Calculated properties

crystal, system, theory, remark, result
"I_Si in NiSi₂(111) (Si termination, depth 1.4 Å)", -, rev-vdW-DF2, "metastable, as the impurity lies over 1 eV lower away from the site", signed vertical distance of I above the clean slab's top atoms -1.21 Å; I offset from the lattice site 0.23 Å; I–Ni nearest-neighbour distance 2.44 Å; I–Si nearest-neighbour distance 2.89 Å; I Bader charge -0.04 e; largest atomic displacement in the host lattice 0.41 Å
substitutional I at the Si site 5.0 Å below the Ni/Si-terminated NiSi(010) surface, b < a < c setting, rev-vdW-DF2, -, signed vertical distance of I above the clean slab's top atoms -4.85 Å; I offset from the lattice site 0.16 Å; I–Ni nearest-neighbour distance 2.42 Å; I–Si nearest-neighbour distance 2.92 Å; I Bader charge 0.04 e; largest atomic displacement in the host lattice 0.33 Å
single I-for-Al substitution in the surface plane of Al₃Sc(111) with mixed Al/Sc termination, iodine relaxes away from the ideal site, rev-vdW-DF2, -, signed vertical distance of I above the clean slab's top atoms 1.32 Å; I offset from the lattice site 1.32 Å; I–Sc nearest-neighbour distance 3.14 Å; I–Al nearest-neighbour distance 3.35 Å; I Bader charge -0.65 e; largest atomic displacement in the host lattice 0.20 Å
Si-terminated PtSi(011) with one Pt atom 4.0 Å below the surface replaced by I, b < a < c setting, rev-vdW-DF2, "a whole plane shifted sideways, so it may depend on the slab's size; metastable, as a structure with a displaced host atom lies over 1 eV lower", signed vertical distance of I above the clean slab's top atoms -4.01 Å; I offset from the lattice site 0.59 Å; I–Si nearest-neighbour distance 2.57 Å; I–Pt nearest-neighbour distance 2.71 Å; I Bader charge -0.15 e; largest atomic displacement in the host lattice 0.99 Å
I in place of one Ti atom 3.8 Å below the Si/Ti-terminated Ti5Si3(0001) surface, -, rev-vdW-DF2, -, signed vertical distance of I above the clean slab's top atoms -3.71 Å; I offset from the lattice site 0.27 Å; I–Ti nearest-neighbour distance 2.58 Å; I–Si nearest-neighbour distance 2.68 Å; I Bader charge -0.62 e; largest atomic displacement in the host lattice 0.38 Å
substitutional I at the Mo site 2.3 Å below the Mo/Si-terminated (110) surface of tetragonal MoSi₂, iodine relaxes away from the ideal site, rev-vdW-DF2, "a host atom moved far off its site; metastable, as a structure with a displaced host atom lies over 1 eV lower", signed vertical distance of I above the clean slab's top atoms -0.88 Å; I offset from the lattice site 1.42 Å; I–Mo nearest-neighbour distance 2.59 Å; I–Si nearest-neighbour distance 2.78 Å; I Bader charge -0.26 e; largest atomic displacement in the host lattice 1.44 Å
Rh(100) slab with a single I-for-Rh substitution at 1.8 Å depth, -, rev-vdW-DF2, "metastable, as the impurity lies over 1 eV lower away from the site", signed vertical distance of I above the clean slab's top atoms -1.17 Å; I offset from the lattice site 0.66 Å; I–Rh nearest-neighbour distance 2.54 Å; I Bader charge 0.41 e; largest atomic displacement in the host lattice 0.32 Å
W(100) slab with a single I-for-W substitution at 4.6 Å depth, -, rev-vdW-DF2, -, signed vertical distance of I above the clean slab's top atoms -4.59 Å; I offset from the lattice site 0.05 Å; I–W nearest-neighbour distance 2.76 Å; I Bader charge -0.42 e; largest atomic displacement in the host lattice 0.09 Å
"I_Si in CoSi₂(111) (Si termination, depth 6.1 Å)", -, rev-vdW-DF2, -, signed vertical distance of I above the clean slab's top atoms -5.91 Å; I offset from the lattice site 0.18 Å; I–Co nearest-neighbour distance 2.41 Å; I–Si nearest-neighbour distance 2.82 Å; I Bader charge -0.03 e; largest atomic displacement in the host lattice 0.29 Å
Si-terminated tetragonal WSi₂(112) with one W atom 5.1 Å below the surface replaced by I, -, rev-vdW-DF2, "metastable, as a structure with a displaced host atom lies lower", signed vertical distance of I above the clean slab's top atoms -4.54 Å; I offset from the lattice site 0.57 Å; I–Si nearest-neighbour distance 2.67 Å; I–W nearest-neighbour distance 2.84 Å; I Bader charge -0.28 e; largest atomic displacement in the host lattice 0.75 Å
Ir(100) slab with a single I-for-Ir substitution at 1.8 Å depth, iodine relaxes away from the ideal site, rev-vdW-DF2, "the real surface reconstructs, unlike this one; metastable, as the impurity lies over 1 eV lower away from the site", signed vertical distance of I above the clean slab's top atoms -0.86 Å; I offset from the lattice site 0.96 Å; I–Ir nearest-neighbour distance 2.53 Å; I Bader charge 0.53 e; largest atomic displacement in the host lattice 0.43 Å
Cu(100) slab with a single I-for-Cu substitution at 1.8 Å depth, -, rev-vdW-DF2, "metastable, as the impurity lies over 1 eV lower away from the site", signed vertical distance of I above the clean slab's top atoms -1.51 Å; I offset from the lattice site 0.24 Å; I–Cu nearest-neighbour distance 2.63 Å; I Bader charge -0.10 e; largest atomic displacement in the host lattice 0.35 Å
I in place of one Si atom in the top plane of the Si-terminated MnP-type RhSi(011) surface, "c > a > b cell setting, I does not stay on the site when relaxed", rev-vdW-DF2, -, signed vertical distance of I above the clean slab's top atoms 0.85 Å; I offset from the lattice site 0.85 Å; I–Rh nearest-neighbour distance 2.74 Å; I–Si nearest-neighbour distance 3.08 Å; I Bader charge -0.03 e; largest atomic displacement in the host lattice 0.08 Å
Ti(0001) slab with a single I-for-Ti substitution at 4.5 Å depth, -, rev-vdW-DF2, "magnetic, but relaxed without spin", signed vertical distance of I above the clean slab's top atoms -4.45 Å; I offset from the lattice site 0.08 Å; I–Ti nearest-neighbour distance 2.94 Å; I Bader charge -1.27 e; largest atomic displacement in the host lattice 0.13 Å
I in place of one Pt atom in the top plane of the Pt(111) surface, I relaxes off the site, rev-vdW-DF2, -, signed vertical distance of I above the clean slab's top atoms 1.86 Å; I offset from the lattice site 2.32 Å; I–Pt nearest-neighbour distance 2.61 Å; I Bader charge 0.12 e; largest atomic displacement in the host lattice 0.11 Å